At the r²SCAN+U level, Ba$_{3}$Ni$_{3}$O$_{8}$ (barium nickel oxide) [P$\bar{3}$m1] shows a ΔE$_{f}$ of -1.75 eV atom⁻¹.
At the r²SCAN level, Ti3WC4 [Pm-3m] shows a ΔE$_{f}$ of -0.78 eV atom⁻¹.
At the r²SCAN level, ScAlB$_{2}$O$_{6}$ [C2/c] shows a ΔE$_{f}$ of -3.11 eV atom⁻¹.
At the PBE level, K3Mo2F9 [R3m] shows a ΔE$_{f}$ of -2.58 eV atom⁻¹.
At the r²SCAN level, Na$_{6}$O(SO$_{3}$)(SO$_{4}$) [R3m] shows a ΔE$_{f}$ of -1.78 eV atom⁻¹.
According to r²SCAN+U, MnScF$_{6}$ (manganese scandium fluoride) [C2/c] has a ΔE$_{f}$ of -3.48 eV atom⁻¹.
At the PBE level, YPt$_{2}$Al intermetallic [R$\bar{3}$m] shows a ΔE$_{f}$ of -1.17 eV atom⁻¹.
At the r²SCAN level, LiInSn intermetallic [P6$_{3}$mc] shows a ΔE$_{f}$ of -0.27 eV atom⁻¹.
According to r²SCAN+rVV10, LaBN$_{2}$ [I4/mcm] has a ΔE$_{f}$ of -1.42 eV atom⁻¹.
According to r²SCAN+U, Ni$_{5}$Te$_{2}$O$_{12}$ [R3] has a ΔE$_{f}$ of -1.12 eV atom⁻¹.
According to PBE, K$_{2}$CaBeF$_{6}$ (potassium calcium beryllium fluoride) [Fm$\bar{3}$m] has a ΔE$_{f}$ of -3.16 eV atom⁻¹.
According to PBE, ordered Cs<sub>0.5</sub>Na<sub>0.5</sub>Cl [Fddd, No. 70] has a ΔE$_{f}$ of -1.83 eV atom⁻¹.
At the PBE0 level, Be$_{3}$H$_{4}$F$_{2}$ [P1] shows a ΔE$_{f}$ of -1.14 eV atom⁻¹.
According to vdW-DF-cx, rhombohedral CsGeBr3 [R3m] has a ΔE$_{f}$ of -1.16 eV atom⁻¹.
At the r²SCAN level, Ag$_{2}$ZrGe$_{2}$O$_{7}$ [P$\bar{1}$] shows a ΔE$_{f}$ of -1.85 eV atom⁻¹.
At the r²SCAN+U level, Co$_{2}$TeO$_{6}$ [P312] shows a ΔE$_{f}$ of -1.12 eV atom⁻¹.